DFT results

We ran r²SCAN on CuNi3Se8 (C2/m) and found that its electrons per atom (filled shells, Cu 3d) is 9.5, its band centre from the Fermi level (filled shells, Cu 3d) is -3.58 eV, its electrons per atom (filled shells, Ni 3d) is 8.6, its band centre from the Fermi level (filled shells, Ni 3d) is -2.77 eV, its electrons per atom (filled shells, Se 4p) is 4.3 and its band centre from the Fermi level (filled shells, Se 4p) is -3.70 eV.
When monoclinic K$_{2}$YHfS$_{4}$ (P2/m) is calculated with r²SCAN, the electrons per atom (filled shells, K 3p) is 6.0, the band centre from the Fermi level (filled shells, K 3p) is -15.71 eV, the electrons per atom (filled shells, Y 4d) is 1.9, the electrons per atom (filled shells, Hf 5d) is 2.7, the electrons per atom (filled shells, S 3p) is 4.9 and the band centre from the Fermi level (filled shells, S 3p) is -4.53 eV.
When orthorhombic LaPtAgAl$_{5}$ (Imm2) is calculated with r²SCAN, the electrons per atom (filled shells, Ag 4d) is 9.7, the band centre from the Fermi level (filled shells, Ag 4d) is -6.47 eV, the electrons per atom (filled shells, Al 3p) is 2.2 and the band centre from the Fermi level (filled shells, Al 3p) is -3.73 eV.
When CaLaNi8C2 (P6/mmm) is calculated with r²SCAN, the electrons per atom (filled shells, La 5d) is 2.6, the band centre from the Fermi level (filled shells, La 5d) is -2.72 eV, the electrons per atom (filled shells, La 4f) is 0.3, the band centre from the Fermi level (filled shells, La 4f) is -1.72 eV, the electrons per atom (filled shells, Ni 3d) is 8.8 and the band centre from the Fermi level (filled shells, Ni 3d) is -2.09 eV.
We ran r2SCAN+rVV10 on rhombohedral InIrSe$_{3}$ (R$\bar{3}$) and found that its electrons per atom (filled shells, In 5s) is 1.1, its band centre from the valence band top (filled shells, In 5s) is -5.54 eV, its electrons per atom (filled shells, In 5p) is 1.6, its electrons per atom (filled shells, Ir 5d) is 7.7, its band centre from the valence band top (filled shells, Ir 5d) is -2.40 eV and its electrons per atom (filled shells, Se 4p) is 4.4.
We ran r²SCAN on CaZn(AsO4)F (C2/c) and found that its electrons per atom (filled shells, O 2p) is 5.1, its band centre from the valence band top (filled shells, O 2p) is -2.31 eV, its electrons per atom (filled shells, F 2p) is 5.8 and its band centre from the valence band top (filled shells, F 2p) is -3.67 eV.
We ran r²SCAN on monoclinic Ba$_{8}$Ca$_{3}$ (C2/m) and found that its electrons per atom (filled shells, Ba 5p) is 6.0 and its band centre from the Fermi level (filled shells, Ba 5p) is -14.72 eV.
We ran r²SCAN on orthorhombic Ti$_{5}$NbIr$_{6}$ (Immm) and found that its electrons per atom (filled shells, Ti 3d) is 2.8, its band centre from the Fermi level (filled shells, Ti 3d) is -2.65 eV, its electrons per atom (filled shells, Nb 4d) is 4.3, its band centre from the Fermi level (filled shells, Nb 4d) is -2.41 eV, its electrons per atom (filled shells, Ir 5d) is 7.9 and its band centre from the Fermi level (filled shells, Ir 5d) is -3.42 eV.
We ran r²SCAN on NbPdGa2 (P4/mmm) and found that its electrons per atom (filled shells, Nb 4d) is 4.3, its band centre from the Fermi level (filled shells, Nb 4d) is -2.42 eV, its electrons per atom (filled shells, Pd 4d) is 9.3, its band centre from the Fermi level (filled shells, Pd 4d) is -3.75 eV, its electrons per atom (filled shells, Ga 4s) is 1.0 and its band centre from the Fermi level (filled shells, Ga 4s) is -7.58 eV.
We ran r²SCAN on orthorhombic Sc$_{6}$Pd$_{5}$Cu (Immm) and found that its electrons per atom (filled shells, Sc 3d) is 1.8, its band centre from the Fermi level (filled shells, Sc 3d) is -2.35 eV, its electrons per atom (filled shells, Pd 4d) is 9.3, its band centre from the Fermi level (filled shells, Pd 4d) is -3.73 eV, its electrons per atom (filled shells, Cu 3d) is 9.7 and its band centre from the Fermi level (filled shells, Cu 3d) is -3.29 eV.
When tetragonal Zr$_{2}$Si (I4/mmm) is calculated with r²SCAN, the electrons per atom (filled shells, Zr 4d) is 3.2, the band centre from the Fermi level (filled shells, Zr 4d) is -1.70 eV, the electrons per atom (filled shells, Si 3p) is 3.1 and the band centre from the Fermi level (filled shells, Si 3p) is -2.57 eV.
We ran r2SCAN+rVV10 on orthorhombic TeF$_{6}$ and found that its electrons per atom (filled shells, Te 5s) is 0.7, its band centre from the valence band top (filled shells, Te 5s) is -8.24 eV, its electrons per atom (filled shells, Te 5p) is 1.0, its band centre from the valence band top (filled shells, Te 5p) is -4.25 eV, its electrons per atom (filled shells, F 2p) is 5.5 and its band centre from the valence band top (filled shells, F 2p) is -1.46 eV.
We ran r2SCAN+rVV10 on rhombohedral Rb$_{4}$HgBi$_{2}$ (R$\bar{3}$m) and found that its electrons per atom (filled shells, Rb 4p) is 6.0, its band centre from the valence band top (filled shells, Rb 4p) is -12.08 eV, its electrons per atom (filled shells, Hg 5d) is 9.9, its band centre from the valence band top (filled shells, Hg 5d) is -7.04 eV, its electrons per atom (filled shells, Bi 6s) is 1.8 and its band centre from the valence band top (filled shells, Bi 6s) is -9.73 eV.
We ran r²SCAN on monoclinic LiGa$_{2}$SbO$_{6}$ (C2/c) and found that its electrons per atom (filled shells, Ga 4s) is 0.5, its band centre from the valence band top (filled shells, Ga 4s) is -5.87 eV, its electrons per atom (filled shells, Ga 4p) is 0.8, its band centre from the valence band top (filled shells, Ga 4p) is -3.63 eV, its electrons per atom (filled shells, Sb 5s) is 0.7 and its band centre from the valence band top (filled shells, Sb 5s) is -8.04 eV.
We ran r²SCAN on monoclinic ScTiS$_{3}$ (C2/m) and found that its electrons per atom (filled shells, Sc 3d) is 1.7, its electrons per atom (filled shells, Ti 3d) is 2.7, its band centre from the Fermi level (filled shells, Ti 3d) is -3.25 eV, its electrons per atom (filled shells, S 3p) is 4.7 and its band centre from the Fermi level (filled shells, S 3p) is -3.92 eV.
We ran r2SCAN+rVV10 on La3YSb3 (C2) and found that its electrons per atom (filled shells, Sb 5s) is 1.5, its band centre from the Fermi level (filled shells, Sb 5s) is -9.40 eV, its electrons per atom (filled shells, Sb 5p) is 3.7 and its band centre from the Fermi level (filled shells, Sb 5p) is -2.68 eV.